Calculated properties

HSE06 with spin–orbit coupling run on GaSb₀.₀₆₂₅As₀.₉₃₇₅/germanium interface, strained to Ge (110) finished: hole barrier from the first layer into the second = -0.463 eV, theoretical first layer's gap = 1.147 eV, theoretical second layer's gap = 0.716 eV
HSE06 with spin–orbit coupling run on ZnTe₀.₃₁₂₅S₀.₆₈₇₅/Sn₀.₀₉₃₇₅Ge₀.₉₀₆₂₅ interface, strained to Ge (110) finished: hole barrier from the first layer into the second = -1.381 eV, theoretical first layer's gap = 1.955 eV, theoretical second layer's gap = 0.364 eV
HSE06 with spin–orbit coupling run on MgSe₀.₁₈₇₅S₀.₈₁₂₅/Sn₀.₀₉₃₇₅Ge₀.₉₀₆₂₅ interface, strained to Ge (110) finished: hole barrier from the first layer into the second = -3.155 eV, theoretical first layer's gap = 4.116 eV, theoretical second layer's gap = 0.364 eV
HSE06 with spin–orbit coupling run on germanium/Al₀.₇₅In₀.₂₅As interface, strained to Ge (110) finished: hole barrier from the first layer into the second = 0.929 eV, theoretical first layer's gap = 0.716 eV, theoretical second layer's gap = 1.659 eV
a dielectric-dependent hybrid with spin–orbit coupling run on β-In0.25Ga1.75O3/β-Al0.25In0.25Ga1.5O3 on β-Ga2O3(001) (remark: this method failed a lab check: barrier for holes) finished: hole barrier from the first layer into the second = 0.010 eV
a dielectric-dependent hybrid with spin–orbit coupling run on Ba₀.₅Ca₀.₅Zr₀.₇₅Ti₀.₂₅O₃/lead metastannate interface, strained to Ba₀.₅Ca₀.₅Zr₀.₇₅Ti₀.₂₅O₃ (001) finished: hole barrier from the first layer into the second = -0.963 eV, theoretical first layer's gap = 4.582 eV, theoretical second layer's gap = 3.001 eV
a dielectric-dependent hybrid with spin–orbit coupling run on strontium hafnate/PbHf0.25Zr0.75O3 interface, strained to PbHf0.25Zr0.75O3 (001) finished: hole barrier from the first layer into the second = -1.236 eV, theoretical first layer's gap = 6.388 eV, theoretical second layer's gap = 3.499 eV
a dielectric-dependent hybrid with spin–orbit coupling run on β-AlGaO3/β-Al1.25In0.25Ga0.5O3 on β-AlGaO3(010) (remark: this method failed a lab check: barrier for holes) finished: hole barrier from the first layer into the second = 0.114 eV
HSE06 with spin–orbit coupling run on zinc oxide/Zn₀.₇₅Mg₀.₂₅O interface, strained to ZnO (10−10) (remark: this method failed a lab check: barrier for holes) finished: hole barrier from the first layer into the second = 0.236 eV
a dielectric-dependent hybrid with spin–orbit coupling run on lead hafnate/lanthanum indate interface, strained to YSc₀.₂₅Lu₀.₇₅O₃ (001) finished: hole barrier from the first layer into the second = 0.599 eV, theoretical first layer's gap = 3.427 eV, theoretical second layer's gap = 4.899 eV
HSE06 with spin–orbit coupling run on indium arsenide/zinc telluride interface, strained to InAs (110) finished: hole barrier from the first layer into the second = 0.123 eV, theoretical first layer's gap = 0.300 eV, theoretical second layer's gap = 1.990 eV
a dielectric-dependent hybrid with spin–orbit coupling run on KTaO3/BaTiO3 on KTaO3(001) finished: hole barrier from the first layer into the second = -0.364 eV, theoretical first layer's gap = 3.775 eV, theoretical second layer's gap = 3.197 eV
a dielectric-dependent hybrid with spin–orbit coupling run on β-Al0.75Ga1.25O3/β-AlIn0.25Ga0.75O3 on β-Al0.75Ga1.25O3(010) (remark: this method failed a lab check: barrier for holes) finished: hole barrier from the first layer into the second = 0.091 eV
a dielectric-dependent hybrid with spin–orbit coupling run on β-Al₀.₇₅In₀.₅Ga₀.₇₅O₃/β-AlGa₀.₅In₀.₅O₃ interface, strained to β-Ga₂O₃ (−201) (remark: this method failed a lab check: barrier for holes) finished: hole barrier from the first layer into the second = 0.067 eV
HSE06 with spin–orbit coupling run on MgTe₀.₆₂₅S₀.₃₇₅/InSb₀.₂₅As₀.₇₅ interface, strained to InAs (110) finished: hole barrier from the first layer into the second = -1.341 eV, theoretical first layer's gap = 2.767 eV, theoretical second layer's gap = 0.085 eV
HSE06 with spin–orbit coupling run on MgTe₀.₁₂₅S₀.₈₇₅/germanium interface, strained to GaAs (110) finished: hole barrier from the first layer into the second = -2.276 eV, theoretical first layer's gap = 3.440 eV, theoretical second layer's gap = 0.711 eV
HSE06 with spin–orbit coupling run on GaSb₀.₃₁₂₅P₀.₆₈₇₅/germanium interface, strained to Ge (110) finished: hole barrier from the first layer into the second = -0.417 eV, theoretical first layer's gap = 1.476 eV, theoretical second layer's gap = 0.716 eV
HSE06 with spin–orbit coupling run on aluminum nitride/Ga₀.₆₈₇₅Al₀.₃₁₂₅N interface, strained to AlN (0001) (remark: this method failed a lab check: barrier for holes) finished: hole barrier from the first layer into the second = -0.621 eV
HSE06 with spin–orbit coupling run on AlP₀.₄₃₇₅As₀.₅₆₂₅/germanium interface, strained to Ge (110) finished: hole barrier from the first layer into the second = -1.398 eV, theoretical first layer's gap = 1.990 eV, theoretical second layer's gap = 0.716 eV
HSE06 with spin–orbit coupling run on Ga₀.₉₃₇₅In₀.₀₆₂₅N/aluminum nitride interface, strained to GaN (0001) (remark: this method failed a lab check: barrier for holes) finished: hole barrier from the first layer into the second = 0.574 eV
HSE06 with spin–orbit coupling run on In₀.₁₂₅Al₀.₄₃₇₅Ga₀.₄₃₇₅P₀.₈₇₅Sb₀.₁₂₅/MgTe₀.₁₂₅S₀.₈₇₅ interface, strained to Ge (110) finished: hole barrier from the first layer into the second = 1.465 eV, theoretical first layer's gap = 1.760 eV, theoretical second layer's gap = 3.439 eV
a dielectric-dependent hybrid with spin–orbit coupling run on β-Ga₁.₇₅Al₀.₂₅O₃/β-Ga₂O₃ interface, strained to β-In₀.₂₅Ga₁.₇₅O₃ (001) (remark: this method failed a lab check: barrier for holes) finished: hole barrier from the first layer into the second = 0.013 eV
HSE06 with spin–orbit coupling run on CdTe0.25S0.75/AlSb0.8125As0.1875 interface, strained to AlSb0.8125As0.1875 (110) finished: hole barrier from the first layer into the second = -1.009 eV, theoretical first layer's gap = 1.394 eV, theoretical second layer's gap = 1.495 eV
a dielectric-dependent hybrid with spin–orbit coupling run on β-Ga1.5Al0.5O3/β-Al0.5In0.25Ga1.25O3 interface, strained to β-Ga1.5Al0.5O3 (001) (remark: this method failed a lab check: barrier for holes) finished: hole barrier from the first layer into the second = -0.067 eV